Calculated properties

At the r²SCAN level, GdZnPO (space group R-3m) shows a mass density of 6.65 g/cc, an energy relative to the most stable decomposition products of -67 meV/atom and an E_coh per atom of 4.98 eV per atom. At the r²SCAN level, orthorhombic VFeCs2O5 (space group Imma, No. 74) shows a mass density of 4.06 g/cc, an energy relative to the most stable decomposition products of 38 meV/atom and an E_coh per atom of 4.98 eV per atom.